First-principles data

With PBEsol, we obtain for cubic CdFrCl₃ in Pm3̄m (shear strain of +2.25% between the [110] and [001] directions) (remark: without LO-TO splitting) a highest zone-center phonon frequency of 230 cm⁻¹.
Calculations on cubic NiZn₃Ru₄P₄ in P4̄3m with HSE06 yield a volume of 14 Å³ per atom.
With SG4, we obtain for tetragonal RhZrHf₂ in P4/mmm (+1.6% strain applied along the [110] axis) (remark: without LO-TO splitting) a highest zone-center phonon frequency of 188 cm⁻¹.
Calculations on rhombohedral Ca₄N₂HI in R3̄m with HLE16 yield a mean electron effective mass of 1.28 electron masses.
With LAK, we obtain for Mg2PbSiAs4 in I-4 a hole mass (harmonic mean over directions) of 0.228 m_e.
Calculations on trigonal AlGaScN₃ in P3̄m1 with r2SCAN yield a volume of 10 Å³ per atom.
With r2SCANh, we obtain for monoclinic SnHf₂SSe₅ in Cm (uniaxial ε_[010] = +3%, ε_⊥ = 0) a computed smallest direct gap of 1.207 eV.
With HSEsol, we obtain for cubic ZnNaCs₂F₆ in Fm3̄m (P = 4 GPa) (remark: doubtful: the average over energy may be far from the value at the Fermi level itself, and can even change the other way) a density of states within about 0.2 eV of the Fermi level of 0.810 states/eV per atom.